First-principles data

Crystal & System & Method & Remark & Stable charge with the Fermi level at the VBM of Ge [e] & Stable charge with the Fermi level at the CBM of Ge [e] \\
\hline
fluorine–oxygen-vacancy complex in the vicinity of the Ge(001)–GeO$_2$ interface & 0.4 Å into the amorphous GeO2 from interface 1 & TASK & one site in one model; shallow levels aren't counted & 1 & -1 \\
vacant Ge site near the boundary between HfO$_2$ and a Ge(001) substrate & 0.5 Å into the Ge from interface 1, the upper (001) face of Ge against HfO2, at a site bonded to 2 Ge + 2 O & HSE06 & one site in one model; shallow levels aren't counted; includes a wider rearrangement of the stack & 0.00 & -1 \\